DFT results

* pre-reaction complex of the gas-phase protolysis Al(CH3)ClF + HF → AlClF2 + CH4, multiplicity = 1: r2SCAN-D4//ωB97X-D3(BJ) (remark: not checked against measurements) 298 K enthalpy referenced to the isolated reactants -57.6 kJ mol⁻¹
* the reactant complex of the gas-phase protolysis Rh(hfac)(CO)2 + (CH3)2NNH2 → Rh(CH3N(CH3)NH)(CO)2 + Hhfac, singlet; Hhfac: hexafluoroacetylacetone (enol), hfac: hexafluoroacetylacetonate: PW6B95-D3(BJ)//ωB97X-D3(BJ) (remark: not checked against measurements) 298 K enthalpy referenced to the isolated reactants -28.7 kJ mol⁻¹
* reactant complex of the gas-phase protolysis Ir(acac)(cod) + HCOOH → Ir(HCOO)(cod) + Hacac, singlet; Hacac: acetylacetone (enol), acac: acetylacetonate, cod: 1,5-cyclooctadiene: ωB97M-V//ωB97X-D3(BJ) (remark: not checked against measurements) 298 K enthalpy referenced to the isolated reactants -36.3 kJ mol⁻¹
* intermediate formed when Rh(C2H5)2Cl undergoes gas-phase ligand exchange with Zn(C2H5)2 to yield Rh(C2H5)3 and Zn(C2H5)Cl, singlet state, off-pathway, with both old and new bonds present: r2SCAN-D4//ωB97X-D3(BJ) (remark: not checked against measurements) 298 K enthalpy referenced to the isolated reactants -80.5 kJ mol⁻¹
* pre-reaction complex of the gas-phase protolysis Al(OH)2Cl + H2O → Al(OH)3 + HCl, multiplicity = 1: PW6B95-D3(BJ)//ωB97X-D3(BJ) (remark: not checked against measurements) 298 K enthalpy referenced to the isolated reactants -95.7 kJ mol⁻¹
* product-complex minimum on the gas-phase potential energy surface for the protolysis WH3Br2 + H2 → WH4Br + HBr, spin doublet: PBE0-D3(BJ)//ωB97X-D3(BJ) (remark: not checked against measurements; strong spin-orbit coupling is left out) 298 K enthalpy referenced to the isolated reactants 103.6 kJ mol⁻¹
* gas-phase reactant complex of VOCl3 + (CH3)3CNH2 -> VO((CH3)3CNH)Cl2 + HCl (protolysis), multiplicity = 1: ωB97M-V//ωB97X-D3(BJ) (remark: not checked against measurements) 298 K enthalpy referenced to the isolated reactants -69.5 kJ mol⁻¹
* SiHI2···NH3 product complex formed by gas-phase abstraction from SiH2I2 by NH2, spin doublet: PBE0-D3(BJ)//ωB97X-D3(BJ) (remark: not checked against measurements) 298 K enthalpy referenced to the isolated reactants -124.1 kJ mol⁻¹